Simulation summary

Calculations on [Fe(NH3)3(H2O)3]³⁺ dissolved in water (octahedral structure, 2S + 1 = 6) with B3LYP-D4/C-PCM with 12 explicit outer waters yield an average Fe–NH3 bond length of 2.135 Å, a mean Fe–O(H2O) bond length of 2.054 Å, a number of H-bonds donated by the solute to the outer waters of 8 and a number of hydrogen bonds donated to the solute by outer-shell water molecules of 2.